Compound	Symmetry	Theory	Result
Cd4ZnSeTe4	I-4m2	LAK	theoretical widest gap near the Fermi level 1.293 eV; theoretical gap between filled and empty levels 1.293 eV
delta-MoN	P63mc	r²SCAN	density of states within about 0.4 eV of the Fermi level 0.362 states/eV per atom